Simulation summary

| formula | case | method | remark | result |
|---|---|---|---|---|
| O<sub>2</sub>* → 2 O* on the Si-terminated (112) surface of tetragonal MoSi<sub>2</sub> with 7.3 preadsorbed O atoms per nm² | 1.24 nm² cell | harmonic transition-state theory on optB88-vdW//rev-vdW-DF2 | the same calculation in rev-vdW-DF2 missed its lab check on clean surfaces' barriers; the surface itself rearranges; the layer rearranges into a lower form than its reference; an adsorbed state may be short-lived; it may split as it lands; the layer has a lower arrangement that the search missed; counts from the reactant's rearranged layer; the top may be too high, as its layer is in a higher form than the reactant's; may include a further rebuilding of the surface | log10 of the forward rate coefficient in s⁻¹ at 200 °C 8.1; log10 of the forward rate coefficient in s⁻¹ at 300 °C 9.0; log10 of the forward rate coefficient in s⁻¹ at 400 °C 9.7 |
| dissociation of adsorbed ZnCl<sub>2</sub> into adsorbed ZnCl and Cl on Ir(111) | - | harmonic transition-state theory on rev-vdW-DF2 | this method missed its lab check on barriers | log10 of the forward rate coefficient in s⁻¹ at 200 °C 11.8; log10 of the forward rate coefficient in s⁻¹ at 300 °C 12.1; log10 of the forward rate coefficient in s⁻¹ at 400 °C 12.3; lg(k<sub>rev</sub>/s⁻¹) at 300 °C, site-normalised, unit coverages 10.2; log10 γ at 300 °C, γ = reaction probability per gas-surface collision 0.0 |